The (11-20) surface of Au2GeSb (R-3m) (5.9 Å film) was studied in PBEsol, where its surface energy σ equals 0.73 J/m2.
A neutral Au vacancy (next to 4 Ag and 8 Au) in Au3Ag2 (I4/mmm) (25-atom cell) was studied in r2SCAN+SOC, where its density of states N(E) averaged over approximately E$_{F}$ ± 0.4 eV equals 0.252 states/eV per atom.
Within TM, Ag substituting for Ir in ScHfIr2 (P4/mmm) (1 in 16) (remark: doubtful: it includes the strain energy of another functional's geometry) is found to have a ΔE$_{sub}$ of 1.69 eV.
Within r2SCAN+rVV10, $\mathrm{Cu_{Ni}}$ (9-fold site) in MgScNi (P31m) (1 in 9) is found to have a density of states N(E) averaged over approximately E$_{F}$ ± 0.4 eV of 0.793 states/eV per atom.
Within r2SCAN, a (110)-oriented surface of Mg$_{2}$Cr$_{2}$O$_{7}$ (C2/m) (14.8 Å film) is found to have a total magnetic moment per atom of 0.18 μB per atom.
Y$_{9}$In$_{3}$N$_{2}$ (P$\bar{3}$m1) was studied in BLYP, where its density of states N(E) averaged over approximately E$_{F}$ ± 0.4 eV equals 0.706 states/eV per atom.
Within SevenNet-l3i5 (machine-learned potential), $\mathrm{Va_{Mg}}^{×}$ in MgZr$_{2}$N (R3m) (28-atom cell, from the pure elements) is found to have a defect formation enthalpy ΔH$_{f}$ of 1.17 eV.
A (110)-oriented surface of FeRh$_{5}$Pt$_{4}$ (P4/mmm) (7.7 Å film) was studied in PBEsol (remark: not the ground state), where its WF equals 5.38 eV.
Within r2SCAN, $\mathrm{Sb_{P}}$ (next to 4 N) in P$_{4}$N$_{6}$O (Pnnm) (1 in 16) is found to have a cell length a of 6.232 Å, a b-axis lattice constant of 6.853 Å, a c of 6.885 Å, a mean dopant-site bond length (CN = 4) of 1.934 Å and a ΔV$_{atom}$/V$_{atom}$ of 2.509 %.
Within r2SCAN, Cs2MoOF5 (I4mm) is found to have a total magnetic moment per atom of 0.11 μB per atom.
Within r2SCAN+rVV10, a (100)-oriented surface of Ru$_{2}$NiCuAl$_{4}$ (I4mm) (4.0 Å film) is found to have a density of states N(E) averaged over approximately E$_{F}$ ± 0.2 eV of 0.604 states/eV per atom.
A (11$\bar{2}$0)-oriented surface of RbNdS$_{2}$ (R$\bar{3}$m) (4.1 Å film) was studied in PBEsol, where its highest spin magnetic moment among all atomic sites equals 2.886 μ_B.